At the optB86b-vdW level, neutral Si_i in Ge7Si5 (space group Pm) (Ge-rich case, periodic cell with 24 atoms) (remark: doubtful: it includes the strain energy of another functional's geometry) shows a formation energy E_f of 3.7 eV.
According to HSE06+D3(BJ), an ultrathin sheet of Zr2VS4Te2 (space group Cm) (layer number N = 1) (remark: doubtful) has an electron work function of 6.0 eV.
According to PBEsol, Ca3SeC3 (space group P-6m2) has a me* of 1.17 m_e.
At the PET-OMat-S (machine-learned potential) level, FePd4Ni7 (space group P2/m) shows a bulk modulus K of 151 GPa.
At the LDA level, an ultrathin sheet of Mg2MnI6 (space group P-31m) (layer number N = 1) shows an E_vac − E_VBM of 6.2 eV.
At the optB88-vdW level, a (100)-oriented LaPtPdAl2 surface (space group P4/nmm) (slab thickness = 4.4 Å) (remark: doubtful: it includes the strain energy of another functional's geometry) shows a surface energy γ of 1.3 J/m^2.
According to MGGAC, the (010) surface of Pd8AuIn2 (space group Immm) (10.6 Å film) has an electron work function of 4.9 eV.
At the r2SCAN level, neutral V_Eu in LiEuPSe4 (space group Ama2) (28-atom supercell, referenced to the pure elements) shows a formation energy E_f of 5.2 eV.
At the r2SCAN level, Ag_W in hP12-WB2 (1/16 substitution) shows a density of states within about 0.4 eV of the Fermi energy of 0.244 states/eV per atom.
At the PET-OMat-S (machine-learned potential) level, Co substituting for Rh in Sr2Rh2Ga3 (space group C2/m) (1 in 8) shows a substitution energy E_sub of 1.3 eV.
At the PET-OMat-S (machine-learned potential) level, Ti2CoZn (space group P4/mmm) shows a bulk modulus K of 134 GPa.
According to PBEsol, HfVAu4 (space group P4/mmm) (remark: without LO-TO splitting) has a highest Γ-point phonon frequency of 207 1/cm.
According to PBEsol, Ga_Al (4-fold site) in ScNiAl4 (space group P2_1/m) (1/16 substitution) has a density of states within about 0.4 eV of the Fermi energy of 0.329 states/eV per atom.
According to PBEsol, neutral Mn_Pd (site 3 of 4) in Nb2MnPd9 (space group P4/mmm) (supercell of 24 atoms) has a density of states within about 0.4 eV of the Fermi energy of 0.462 states/eV per atom, a spin polarization P close to the Fermi level of -21.76 %, a total magnetization of the cell of 11.59 μ_B and a max. atomic spin moment ms of 4.145 μ_B.
At the LAK level, neutral Sn_i in Nb4B2SnP (space group P-6m2) (supercell of 32 atoms) shows a density of states within about 0.4 eV of the Fermi energy of 0.420 states/eV per atom.
According to MACE-MPA-0 (machine-learned potential), K8CoCuP4 (space group P2/m) has a bulk modulus K of 17 GPa.